Calculated properties

gas-phase dissociation Ta(NtBu)H → TaH + NtBu by r2SCAN-D4//ωB97X-D3(BJ) (remark: not checked against measurements; a ground state's spin is unsure; lacks the spin-orbit correction) => bond dissociation energy at 0 K 6.19 eV
gaseous SiClBr3, name: tribromochlorosilane by binary-encounter-Bethe (BEB) theory on Hartree-Fock orbitals with an ωB97M-V threshold (remark: not checked against measurements) => total electron ionization cross section at 100 eV 15.6 Å², total electron ionization cross section at 200 eV 11.8 Å², total electron ionization cross section at 500 eV 6.64 Å², total electron ionization cross section at 1000 eV 3.95 Å²
β-Ga2O3 in C2/m, As on O's site, on the O site with 3 Ga neighbours at a mean 1.91 Å, net spin 1 μB at charge +2 and 0 μB at charge +1, in a metastable form at charge +1 by r2SCAN (remark: one charge is never the lowest (negative U); this method missed its lab check) => (1+/2+) double donor level above the valence band 1.40 eV, (1+/2+) double donor level below the conduction band 1.62 eV
Ni(EtCp)2 adsorbed on Ni(111) by rev-vdW-DF2 (remark: this method missed its lab check) => E_ads (negative if bound) -2.01 eV, ΔEf (vs. Ni(s), CH4(g), H2(g)) 13.11 eV
ZnInGaO4 in R3m, interstitial N by r2SCAN with HSE06 band edges (remark: a lower state may be missing; the host's gap may be too narrow) => (0/1+) donor level above the valence band 2.21 eV, (0/1+) donor level below the conduction band 0.82 eV
amorphous In-Ga mixed oxide with a molar In-to-Ga ratio of 3:1, Ga atom (bonded to 5 O at 1.90 to 1.98 Å), defect-free, quenched sample 2 by r2SCAN (remark: such values missed their lab check; a learned potential made the glass) => gallium-71 quadrupolar coupling C_Q 12.2 MHz, ηQ 0.04
Al2Ti in Cmmm, no. 65, O in an interstitial position, with the a axis shorter than b by RPBE (remark: not checked against measurements) => ΔEf relative to the most stable O site (Al-rich limit set by E_f = 0 for a native defect) 0.00 eV, ΔEf relative to the most stable O site (Ti-rich limit set by E_f = 0 for a native defect) 0.00 eV, formation energy above that of the most favorable O site, for chemical potentials at the middle of their allowed range 0.00 eV
reaction Mo((CH3)3CN)2* + O* → Mo(CH3C(CH2)(CH3)N)((CH3)3CN)* + OH* on Mo(321) by optB88-vdW//rev-vdW-DF2 (remark: the same calculation in rev-vdW-DF2 missed its lab check) => ETS − EIS, with the reactants adsorbed separately as the initial state 1.23 eV
interstitial H near the interface of nitrided SiO2 on 4H-SiC(11-20), 3.8 Å into the amorphous SiO2 from interface 2, bonded to 1 N at charge +1, bonded to 1 Si at charge -1 by HISS (remark: one site in one model; its depth differs with its charge; the same calculation in HSE06 missed its lab check) => +1/-1 trap level above the valence band edge of 4H-SiC 2.82 eV
beta-Si3N4, complex formed by O incorporated on the N sublattice and antisite Si on the N sublattice, charge -2, on the N site with 3 Si at 1.73 to 1.74 Å by r2SCAN (remark: such values missed their lab check; the frozen core may make Si's shifts 10 to 20% too large) => Si 2p XPS binding energy shift from the pristine host (initial-state approximation, one atom 1.2 Å away from the defect center) -2.09 eV, Si 2p XPS binding energy shift from the pristine host (initial-state approximation, one atom 1.3 Å away from the defect center) -4.63 eV, Si 2p XPS binding energy shift from the pristine host (initial-state approximation, one atom 2.2 Å away from the defect center) -2.08 eV, initial-state Si 2p ΔBE referenced to the defect-free host (1 atom, distance to defect center 2.6 Å, algebraic minimum over 2 nonequivalent sites at that distance) -1.89 eV, initial-state Si 2p core-level binding energy shift relative to the pristine crystal for an atom 2.6 Å from the defect center (higher value of 2 inequivalent site types at that distance) -1.16 eV, Si 2p XPS binding energy shift from the pristine host (initial-state approximation, one atom 3.2 Å away from the defect center) -1.54 eV
LuCuSn in P63/mmc, no. 194, r2SCAN structure by r2SCAN + spin-orbit coupling => resistivity–mean free path product for transport along a, constant-λ approximation 20.2 ×10⁻¹⁶ Ω m², (ρ₀λ)_c, constant mean free path 35.2 ×10⁻¹⁶ Ω m², ρλ product (constant mean free path, from the direction-averaged conductivity) 23.6 ×10⁻¹⁶ Ω m²
α-quartz SiO2(0001) with 9.7 geminal silanols per nm², etch step (*O)Si(OH)3 + H3PO4(g) → *OH + Si(OH)3(OPO(OH)2)(g) (H3PO4 breaking the last Si-O back bond; once the site has reacted with 1 H2O), 1.44 nm² cell by HSE06-D3(BJ)//r2SCAN+rVV10 (remark: not checked against measurements) => energy of adsorption before reaction (negative = favourable) -1.18 eV, reaction energy ΔEr (free reactants → free products) 0.57 eV, reaction energy from separated reactants to adsorbed products -0.89 eV, E_des of the gaseous product 1.46 eV
Pca2₁ Hf0.5Zr0.5O2 with 6.25% Ti on the cation sites, clamped to the polar phase's (001) plane at -3% biaxial strain, in its own lowest orientation, one quasi-random Hf15Zr15Ti2O64 cell by r2SCAN+rVV10 (remark: not checked against measurements) => shortest cell edge in the pseudocubic setting 4.868 Å, pseudocubic lattice parameter bpc, with apc ≤ bpc ≤ cpc 5.086 Å, pseudocubic long-axis length 5.293 Å
atomic H on the Si-terminated tetragonal MoSi2(112) surface, 1.2 H atoms/nm², most stable site by rev-vdW-DF2 => signed vertical distance of H above the clean slab's top atoms 1.66 Å, shortest d(H–Si) 1.51 Å, H Bader charge -0.58 e
glassy phosphosilicate network of composition Si32P4O74 with 0.125 P atoms per Si, one N2 molecule, at one cell's lowest site, centred 2.99 Å from the nearest atom of the undisturbed glass, closest contact N to O 2.92 Å, at rest by r2SCAN+rVV10 (remark: the glass is a bond-switching model) => highest harmonic normal-mode frequency of the gas species with the glass network fixed 2490 cm^-1, 2nd highest harmonic vibrational wavenumber of the guest in the rigid glass 140 cm^-1, 3rd highest harmonic normal-mode frequency of the gas species with the glass network fixed 100 cm^-1, 4th largest harmonic wavenumber of the guest species with the host immobilized 80 cm^-1, 5th largest harmonic wavenumber of the guest species with the host immobilized 50 cm^-1, 6th largest harmonic wavenumber of the guest species with the host immobilized 40 cm^-1
H at the coincidence boundary between Mo (110) and Ti (0001), one solute atom per 1.05 nm², matched at 15:14 surface cells, rotated by 0.4°, Ti strained by 1.4% and -0.6% by PBEsol (remark: not checked against measurements; an idealized interface, with no sites tried inside the Ti; the partner has distorted) => solute binding energy at the most stable site relative to an interstitial site in bulk Mo, negative if bound -1.29 eV